DFT results

compound  space group  method  result
tetragonal CuGaTi2  P4/mmm, No. 123  r2SCAN  volume per atom 14.9 Å^3/atom
tetragonal Ge2RhRuY  I-4m2, No. 119  r2SCAN  stiffness coefficient c11 247 GPa; stiffness coefficient c12 113 GPa; stiffness coefficient c13 94.0 GPa; stiffness coefficient c33 235 GPa; stiffness coefficient c44 69.8 GPa; stiffness coefficient c66 104 GPa